Computed values

Calculations on the (100) surface of Ni2AuIn2 (P4/mbm) (3.4 Å film) with r²SCAN yield an avg. NN distance r_NN of 2.535 Å, a film thickness measured between the outermost atomic centers of 1.952 Å and a minimum distance between any two atoms of 2.325 Å.